Formula, Symmetry, Method, Calculated minimum vertical band gap [eV], expt.
10H-silicon carbide, "P3m1, No. 156", PBEsol0, 4.824, "SiC (cubic, F-43m): smallest direct gap = 6.0 eV (300 K)"